Computed values

Q: What does HSE06 give for Ge at the Al position neighboring Zr at the Al position in wurtzite AlN (charge +1, spin 1/2, about Cs symmetry, nucleus: Al with 4 N at 1.87 to 1.92 Å, 2.94 Å from the atom with the most spin, mean of 2 alike) (remark: this charge is never the stable one; the isotropic part lacks core polarization)?
A: The principal ²⁷Al hyperfine value (smallest in size) is 6.40 MHz, the principal ²⁷Al hyperfine value (middle in size) is 7.62 MHz and the principal ²⁷Al hyperfine value (largest in size) is 8.10 MHz.